At the Boltzmann equation in r2SCAN level, Ni1 Sn1 Th1 in P6₃mc (temperature: 300) shows a r2SCAN direction-averaged lattice thermal conductivity κ_L at 300 K of 2.27 W/(m K), a minimum principal component of κ_ph(300 K) from the BTE at the r²SCAN level of 2.21 W/(m K), a κ_L anisotropy (max/min) at 300 K from the r²SCAN phonon BTE of 1.09, an average relative linewidth ⟨Γ/ω⟩ at 300 K from the r2SCAN phonon Boltzmann equation of 1.46 % and a coherence fraction κ_C/(κ_P + κ_C) at 300 K from r2SCAN BTE calculations of 12.30 %. According to r²SCAN, the (112̄0) facet of karelianite (vanadium(III) oxide) has a surface energy γ of 1.50 J/m2. According to DD-RSH-CAM with spin-orbit coupling, Cs2 S1 Te2 in P2₁ has a computed band gap E_g of 1.96 eV. At the HSE06+D3 level, B1 F7 O1 S1 in P3m1 shows a computed band gap E_g of 6.86 eV. At the r2SCAN+D4 level, C2 Cl2 Hf4 N1 in P3̄m1 shows a V/N of 15.1 Å^3/atom. At the full matrix elements in PBEsol, on HSE06's bands level, Cd2 Cs1 Mg1 Pr1 S5 in P3m1 (carriers: electrons) shows a μ_e from full e–ph matrix elements of 130 cm²/Vs. According to r²SCAN, B2 Fe1 Ni3 in Fmm2 has a ΔH_f of -0.23 eV/atom. According to r2SCAN+rVV10, Be1 Mo1 N2 in P6₃mc has a ΔH_f of -0.97 eV/atom. According to r²SCAN, As4 Hf2 K1 Te8 Zr6 in P3̄m1 has a ħω_p,a of 3.68 eV, a plasma frequency along the b axis of 3.68 eV, a c-axis plasma frequency of 0.24 eV and an ω_p,mid/ω_p,min of 12.3. At the r²SCAN level, Ac1 Ba1 H4 in P4/mmm (remark: the magnetic order is undecided) shows a largest local moment of 0.02 μB, a magnetization of 0.03 T and an abs(P(E_F)) of 11 %. According to PBEsol, Sc2CrC3 in P63/mmc has a computed band gap E_g of 0.00 eV. According to r²SCAN, Co8 Fe3 Ge1 Mn4 in Pm3̄m has a bulk modulus K of 204 GPa.